Task: estimate the PBE result for BaTe2 [Pa-3].
Answer: total magnetic moment per atom 0.00 Bohr magnetons per atom

Task: estimate the HSE06+D3 result for Br7Nb3S [P3m1].
Answer: total magnetic moment per atom 0.00 Bohr magnetons per atom

Q: What does PBE give for CsCuK4O3 [P4/mmm]?
A: The total magnetic moment per atom is 0.00 Bohr magnetons per atom.

Task: estimate the r2SCAN result for C4CaLa [C2/m].
Answer: total magnetic moment per atom 0.00 Bohr magnetons per atom

Task: estimate the r2SCAN result for Li4PbSmTl4 [P4/m] (remark: 4f moments left out).
Answer: total magnetic moment per atom 0.00 Bohr magnetons per atom

Task: estimate the PBE result for Co2Pt [Cmcm].
Answer: total magnetic moment per atom 1.31 Bohr magnetons per atom

Q: What does r2SCAN give for BCo3NiU [P6/mmm]?
A: The total magnetic moment per atom is 0.05 Bohr magnetons per atom.

Q: What does r2SCAN+rVV10 give for CoSb2-type P2Rh?
A: The total magnetic moment per atom is 0.00 Bohr magnetons per atom.

Q: What does r2SCAN give for UIrPtAlSi [P4/nmm]?
A: The total magnetic moment per atom is 0.00 Bohr magnetons per atom.

Q: What does r2SCAN give for Mn5O32Re6Sr6 [R-3] (remark: the magnetic order is undecided)?
A: The total magnetic moment per atom is 0.10 Bohr magnetons per atom.

Q: What does PBE give for LaBi(BO3)2 [Pc]?
A: The total magnetic moment per atom is 0.00 Bohr magnetons per atom.

Q: What does r2SCAN+D3 give for LiNa2O4V [I-42m]?
A: The total magnetic moment per atom is 0.00 Bohr magnetons per atom.

Q: What does r2SCAN give for AuHoSn [F-43m] (remark: 4f moments left out)?
A: The total magnetic moment per atom is 0.00 Bohr magnetons per atom.

Q: What does PBEsol give for Ag2CoF5 [C2/c]?
A: The total magnetic moment per atom is 0.00 Bohr magnetons per atom.

Q: What does r2SCAN give for Mg6O8Ru [Fm-3m]?
A: The total magnetic moment per atom is 0.00 Bohr magnetons per atom.

Task: estimate the r2SCAN+rVV10 result for K2SnBr6 [R-3].
Answer: total magnetic moment per atom 0.00 Bohr magnetons per atom

Q: What does r2SCAN give for MnO [Pmn2_1]?
A: The total magnetic moment per atom is 0.00 Bohr magnetons per atom.

Task: estimate the r2SCAN+U+rVV10 result for CrCsO2 [Pna2_1].
Answer: total magnetic moment per atom 0.75 Bohr magnetons per atom

Task: estimate the r2SCAN result for Al2MgO6Ti [R3].
Answer: total magnetic moment per atom 0.00 Bohr magnetons per atom

Q: What does PBE give for orthorhombic Br3CsSn?
A: The total magnetic moment per atom is 0.00 Bohr magnetons per atom.

Task: estimate the r2SCAN+U+rVV10 result for Mn2O7Se2 [Cm].
Answer: total magnetic moment per atom 0.00 Bohr magnetons per atom

Q: What does PBE give for IrRe3 [P6_3/mmc]?
A: The total magnetic moment per atom is 0.00 Bohr magnetons per atom.

Q: What does r2SCAN give for Na2Ag2Ge [Fdd2]?
A: The total magnetic moment per atom is 0.00 Bohr magnetons per atom.

Task: estimate the r2SCAN result for Fe4S8Y3 [C2].
Answer: total magnetic moment per atom 0.00 Bohr magnetons per atom